{"compound": "Cu2CdSiTe2S2", "space_group": "C2, #5", "method": "r²SCAN+rVV10", "total magnetic moment per atom [μ_B/atom]": 0.00}
{"compound": "TlSb3S5", "space_group": "P21/c, #14", "method": "r²SCAN+rVV10", "total magnetic moment per atom [μ_B/atom]": 0.00}